r2SCAN with semicore states run on Ga-Zn-O in the amorphous phase (Ga:Zn at. ratio 1:5), Ga atom (bonded to 4 O at 1.79 to 1.89 Å), defect-free, quenched sample 4 (remark: such values missed their lab check; a learned potential made the glass) finished: ⁷¹Ga quadrupolar coupling constant C_Q = -18.7 MHz
HSE06 on r2SCAN+rVV10 geometries run on perovskite CaTiO3 with 1 Ba for Ca and 1 Zr for Ti in 8 formula units, one quasi-random cell, stress-free (remark: not checked against measurements; the perovskite cell's tilts and polarity may come from its cation order) finished: energy with respect to 0.875 CaTiO₃ + 0.125 BaZrO₃ in their perovskite phases = 130.0 meV per formula unit
HSE06 run on c-BN, complex of a Be dopant on a B site and a Mg dopant on a B site, charge -1, spin 1/2, about Cs symmetry, nucleus: B with 4 N at 1.49 to 1.58 Å, 1.49 Å from the atom with the most spin, mean of 2 alike (remark: in a test radical the isotropic part was over 25% off the all-electron value) finished: a_iso(¹¹B) = -20.1 MHz, b(¹¹B) (A∥ = a + 2b) = 2.33 MHz
ωB97M-V with measured sublimation enthalpies run on reaction NiCl2(g) + H2O(g) → Ni(s) + 1/2 O2(g) + 2 HCl(g) (remark: this method missed its lab check) finished: enthalpy change of the reaction at 298 K = 1.23 eV
HSE06-D3(BJ)//r2SCAN+rVV10 run on bare Cu2O(111), reaction AlMe3 → AlMe2* + Me* (dissociative adsorption), 1.24 nm² cell (remark: the reference surface relaxed to a lower form) finished: theoretical thin-slab band gap including surface states before the reaction = 2.02 eV, pre-reaction HOMO level of the slab relative to E_vac = -5.68 eV, E_LUMO of the slab vs. vacuum (before the step) = -3.65 eV, theoretical post-reaction bandgap of the thin slab with surface states included and the products still adsorbed = 1.74 eV
PBEsol ΔSCF on HSE06 geometries run on SiO₂-capped Si₀.₇₅Ge₀.₂₅(001) pseudomorphically strained to silicon, Si atom (bonded to 1 H at 1.47 Å, 2 O at 1.62 to 1.76 Å and 1 Si at 2.31 Å; bonded to the added H; 0.2 Å into the Si0.75Ge0.25 from the interface) at interstitial H (charge +1; 0.4 Å into the amorphous SiO2 from the interface) in a stack (remark: atoms' shifts narrowly missed their lab check; one small model of the interface; the alloy is an ordered stand-in; includes a wider rearrangement of the stack; the frozen core made Si's shifts 12% too large in test molecules) finished: Si 2p BE shift (reference: mean line position inside defect-free Si₀.₇₅Ge₀.₂₅) = 2.44 eV, initial-state term of the Si 2p XPS chemical shift, measured from the mean peak position within the Si₀.₇₅Ge₀.₂₅ layer of the defect-free model = 1.42 eV, screening contribution to the Si 2p core-level shift, referenced to the average inside the Si₀.₇₅Ge₀.₂₅ without the defect = 1.02 eV
r2SCAN+rVV10 run on InP (110) surface, bare before adsorption, with 10.9 × 10¹⁴ Br atoms/cm² adsorbed, 1.47 nm² cell (remark: a rebuilt layer, which a real surface needn't reach) finished: number of broken back bonds per cell = 20
r2SCAN + harmonic transition-state theory run on CoSi in P213, P migration by the interstitial mechanism, at rest P takes a site of Si and pushes that atom out, under 1 bar of P2, as if the solution stayed dilute and no compound formed (remark: not checked against measurements; one hop wasn't confirmed by a DFT saddle, so a barrier may be higher; reaching this path from the most stable site may cost more) finished: common logarithm of the permeability coefficient in atoms per metre per second at 100 °C = -61.4, common logarithm of the permeability coefficient in atoms per metre per second at 400 °C = -26.3, common logarithm of the permeability coefficient in atoms per metre per second at 800 °C = -10.0
PBEsol run on adsorbate-free Rh(111), band of the skeletal bend at CH bonded to two C and Rh (mixed with the skeletal bend at Rh bonded to two C and 9 Rh; bend of CH bonded to two C and Rh; the highest in wavenumber of 3 such; one mode per cell) at the reacting site after the step RuCp2 → Ru(C5H5)* + C5H5*, 1.0 nm² cell (remark: not checked against measurements; the product may have lower forms) finished: absolute IR intensity A per cell (E-field perpendicular to the surface) = 0.0 km/mol
HSE06 run on hexagonal La2O3 in P-3m1, N on O's site next to Zr on La's site, charge +1, spin 1/2, on the O site with 6 La at a mean 2.73 Å, about C1 symmetry, nucleus: La with 6 O at 2.36 to 2.76 Å and 1 N at 2.81 Å, 2.81 Å from the atom with the most spin (remark: this charge is never the stable one) finished: net spin within the atom's Voronoi cell = 0.013 electrons, PAW-sphere s spin population of the atom = 0.001 electrons, integrated p spin density inside the atomic PAW sphere = 0.005 electrons, N_d↑ − N_d↓ in the atom's PAW sphere = 0.001 electrons, f component of the site's PAW-sphere spin magnetisation = 0.003 electrons
rev-vdW-DF2 run on low-cristobalite SiO₂(101) (single-silanol coverage: 4.9 nm⁻²), band of the O-H stretch of OH bonded to Hf and Si (one mode per cell) at the reacting site after the step O-Hf(OMe)3* + H2O → O-Hf(OH)(OMe)2* + MeOH (earlier: Hf(OMe)4 monomer binds at O-H and loses OMe as MeOH), 1.6 nm² cell (remark: such values missed their lab check in r2SCAN+rVV10; the product may have lower forms) finished: ν̃_harm = 3575 cm⁻¹
RPBE run on 2H-MoS₂ in P6₃/mmc, complex of a Cl dopant on a S site and a N dopant on a S site, 2H polytype, at the measured lattice, charge -1, Cs symmetry finished: mean N–Mo distance (defect N to 3 Mo neighbours) = 1.997 Å
rev-vdW-DF2 run on SiH₄* on Mo₃Si(110) (Si-terminated) with 6.7 I per nm² pre-adsorbed, 1.35 nm² cell (remark: this method missed its lab check on clean surfaces; an adsorbed state may be short-lived) finished: E_ads (negative if bound) = -0.18 eV
r2SCAN+rVV10 on rev-vdW-DF2 geometries run on bare Au(111) substrate, ordered monolayer of the phosphonic acid C11H25O4P (R-PO(OH)2 → RPO3H* + ½ H2, R = 11-hydroxyundecyl), 3.43 molecules per nm², 1 per cell (remark: this kind of calculation missed its lab check; such changes were mostly too negative; without the herringbone reconstruction) finished: work function shift ΔΦ on coating = 0.23 eV
rev-vdW-DF2 run on transition state for inward diffusion of O at TiSi(210) with mixed Si/Ti termination, axes b < c < a, the most weakly bound atom of an adsorbed layer of 5.1 O atoms/nm² (5 per cell), with the others left on the surface, between its most stable site on the surface and that up to 2.15 Å deep (remark: the saddle leads to a state with a displaced host atom) finished: O height above the topmost atoms of the clean surface = -1.24 Å, nearest-neighbor O–Ti distance = 1.99 Å, nearest-neighbor O–Si distance = 2.02 Å, distance from O to its nearest O neighbor in the adlayer = 3.20 Å, partial charge on O from Bader analysis = -1.37 e
harmonic transition-state theory on RPBE//rev-vdW-DF2 run on CH₃CH₂OH* → CH₂CH₂OH* + H* step on the (0001) facet of Ru precovered with 1.3 DMPD per nm², 1.59 nm² cell, dmpd: 2,4-dimethylpentadienyl (remark: any barrier to entering the layer is left out) finished: log₁₀ of the reaction probability per gas-surface collision at 300 °C, without blocking by the layer = -13.4
rev-vdW-DF2 run on reaction Ni(Cp)* → Ni(cyclo[CCHCHCHCH])* + H* on Al/Ni-terminated NiAl(110) precovered with 3.2 I per nm², 0.94 nm² cell (remark: this method missed its lab check on clean surfaces' barriers; an adsorbate's ring lies on the surface, and has nearly left its metal; the barrier may be too high, as the path starts above the reactants' lowest state) finished: reverse activation barrier from the separately adsorbed products = 1.05 eV
HSE06 on r2SCAN+rVV10 geometries run on nonpolar o-phase (Pbcn) ZrO₂ (011) film with 7 layers of metal ions and vacuum on both sides, indexed on a 5.0 × 5.6 × 5.2 Å cell, bare (remark: not checked against measurements; the Pbcn crystal isn't quite a minimum; it may have no barrier to the lower form; only metastable; the k-mesh can miss a band edge) finished: electron affinity χ (two-surface average) = 1.44 eV
r2SCAN run on NbAs in I4₁md, freestanding 1.73 nm (100) film, 10 atomic layers (remark: magnetic here, unlike the bulk, perhaps spuriously; functionals differ widely on its moments) finished: electronic density of states at the Fermi energy, N(E_F) = 0.293 states/(eV atom)
r2SCAN on HSE06 geometries run on bixbyite In₂O₃, complex of a C dopant on an O site and H at an interstitial site, charge 0, spin 1/2, about C1 symmetry (remark: this charge is never the stable one) finished: integrated spin density summed over all C sites = 0.64 electrons, integrated spin density summed over all H sites = 0.06 electrons, integrated spin density summed over all In sites = 0.05 electrons, integrated spin density summed over all O sites = 0.25 electrons
r2SCAN+rVV10//rev-vdW-DF2 run on CHCNH* on Co/Si-terminated CoSi₂(110) (remark: the same calculation in rev-vdW-DF2 missed its lab check) finished: E_f [CH₄(g)/NH₃(g)/H₂(g) reference] = 3.08 eV
HSE06 ΔSCF on r2SCAN geometries run on 2H-WSe2 in P63/mmc, Cl on Se's site next to Mo on W's site, 2H polytype, at the measured lattice, charge +1, atom: Cl with 1 Mo at 2.47 Å and 2 W at 2.47 Å, part of the defect (remark: such values missed their lab check, which had only other elements) finished: ΔE_B(Cl 2p) relative to Cl_Se (q = +1) = -0.12 eV
r2SCAN run on silicon segregated at the Ir(111)∥N-terminated wz-AlN(0001̄) coincidence interface, one solute atom per 0.77 nm², matched at 4:3 surface cells, rotated by 30°, AlN strained by 1% and 1% (remark: this method missed its lab check; an idealized interface, with no sites tried inside the AlN; the fracture surfaces are metastable) finished: ΔW_sep per solute atom (Rice-Wang), solute on the Ir fracture surface, negative for embrittlement = -0.46 eV, solute-induced change in work of separation, with the solute on the Ir side after fracture = -0.10 J/m^2
r2SCAN+rVV10 run on wurtzite Al₀.₆₇Sc₀.₃₃N(0001) film sandwiched between Ti-terminated TiN(111) electrodes under short-circuit conditions, 8 cation planes thick, ordered alloy with zigzag chains of the rarer cation, rock-salt TiN strained to fit the film, abrupt single-domain model, with Mo in place of the metal of the electrode's first plane at its top interface, polarized toward the top interface, planes counted from the interface that the polarization points away from (remark: not checked against measurements; the electrode is strained by up to 5.6%) finished: out-of-plane polar shift between the cation and anion sublattices at cation layer 1 = 0.63 Å, out-of-plane polar shift between the cation and anion sublattices at cation layer 2 = 0.52 Å, out-of-plane polar shift between the cation and anion sublattices at cation layer 3 = 0.53 Å, out-of-plane polar shift between the cation and anion sublattices at cation layer 4 = 0.54 Å, out-of-plane polar shift between the cation and anion sublattices at cation layer 5 = 0.54 Å, out-of-plane polar shift between the cation and anion sublattices at cation layer 6 = 0.53 Å